Computed values

r2SCAN meta-GGA run on V₇Al [R3̄m], point defect Si(Al), 1 in 4 finished: length of lattice vector a = 8.481 Å, length of lattice vector c = 10.33 Å, average bond length at the dopant site (14 nearest neighbors) = 2.769 Å, change in cell volume per atom = -0.757 %
r2SCAN meta-GGA run on BaNi₃Ge₂ [P6₃/mmc], point defect In(Ge), 1 in 12 finished: length of lattice vector a = 4.045 Å, length of lattice vector c = 15.25 Å, average bond length at the dopant site (4 nearest neighbors) = 2.563 Å, change in cell volume per atom = 1.548 %
r2SCAN meta-GGA run on Ga₂S₂Te [I4₁md], point defect Sb(S), 1 in 12 finished: length of lattice vector a = 7.165 Å, length of lattice vector c = 10.46 Å, average bond length at the dopant site (3 nearest neighbors) = 2.627 Å, change in cell volume per atom = 2.943 %
r2SCAN meta-GGA run on indium gallium zinc oxide [R3m], substitutional vanadium impurity at the In site, 1 in 4 finished: length of lattice vector a = 3.286 Å, length of lattice vector c = 25.65 Å, average bond length at the dopant site (6 nearest neighbors) = 2.072 Å, change in cell volume per atom = -1.938 %
r2SCAN meta-GGA run on Ba₅Ga₅Si [P6̄m2], point defect Ge(Si), 1 in 4 finished: length of lattice vector a = 5.921 Å, length of lattice vector c = 10.86 Å, average bond length at the dopant site (5 nearest neighbors) = 3.462 Å, change in cell volume per atom = 0.134 %
r2SCAN meta-GGA run on Ga₃Al₃N₄P₂ [P3m1] finished: length of lattice vector a = 3.353 Å, length of lattice vector c = 16.71 Å
r2SCAN meta-GGA run on rock-salt cadmium monosulfide, point defect Cr(Cd), 1 in 27 finished: length of lattice vector a = 5.442 Å, average bond length at the dopant site (6 nearest neighbors) = 2.533 Å, change in cell volume per atom = -0.650 %
r2SCAN meta-GGA run on Sr₂Rh₄ZnSn₃ [P4̄m2] finished: length of lattice vector a = 4.478 Å, length of lattice vector c = 10.66 Å
r2SCAN meta-GGA run on Zr₂Pd₂Cu₂GaAl [P4̄m2] finished: length of lattice vector a = 4.454 Å, length of lattice vector c = 6.352 Å
r2SCAN meta-GGA run on Si3Ge2Sn [Pmm2] finished: length of lattice vector a = 4.019 Å, unit-cell parameter b = 4.030 Å, length of lattice vector c = 17.18 Å
r2SCAN meta-GGA run on Y2LuScO6 [P-6m2] finished: length of lattice vector a = 3.612 Å, length of lattice vector c = 12.45 Å
r2SCAN meta-GGA run on Ti2Sn [Cmcm] finished: length of lattice vector a = 3.604 Å, unit-cell parameter b = 13.80 Å, length of lattice vector c = 4.416 Å, density ρ = 6.486 g/cm³, nearest-neighbor distance averaged over all atoms = 2.865 Å, shortest nearest-neighbor distance = 2.863 Å